Calculated properties

Calculations on an isolated slab with 6 metal-atom layers built from bulk P42/nmc HfO2 in the (110) orientation (3.6 × 3.6 × 5.2 Å cell setting, bare surfaces, lateral lattice parameters relaxed under symmetry constraints, areas from the unrelaxed slab) with r²SCAN on r²SCAN+rVV10 geometries (remark: not checked against measurements) yield a parent bulk phase energy with the monoclinic (P21/c) bulk set to zero of 147.5 meV per cation.
Calculations on an isolated slab with 6 metal-atom layers built from bulk P42/nmc ZrO2 in the (001) orientation (1 adsorbed H2O per face per 26 Å² surface unit cell, indices based on a 3.6 × 3.6 × 5.2 Å unit cell) with r²SCAN on r²SCAN+rVV10 geometries (remark: not checked against measurements) yield a parent bulk phase energy with the monoclinic (P21/c) bulk set to zero of 79.8 meV per cation.
Calculations on a free-standing (110) film of 12 cation layers cut from tetragonal (P42/nmc) Hf0.5Zr0.5O2 (indexed on a 3.6 × 3.6 × 5.2 Å cell, Hf and Zr in alternate planes, bare) with r²SCAN+rVV10 (remark: not checked against measurements) yield a parent bulk phase energy with the monoclinic (P21/c) bulk set to zero of 94.9 meV per cation.